compound; system; method; average DOS within approximately ±0.4 eV of the Fermi level [states/eV per atom]
α-FeSi2; Li(Fe) defect, 1 in 8; GGA-PBEsol; 0.358